| crystal | system | functional | remark | equilibrium defect charge at EF − EV = 0, referenced to the 4H-SiC valence band [e] | equilibrium charge state at EF = EC in 4H-SiC [e] |
|---|---|---|---|---|---|
| C_Si substitutional defect near the SiO2-on-4H-SiC polar-face interfaces (model 3) | Si face ((0001)) of 4H-SiC in contact with SiO2, interface 1, 0.8 Å in on the 4H-SiC side, 3 C + 1 O neighbours bonded | r2SCAN | one site in one model; shallow levels aren't counted | 0.00 | -1 |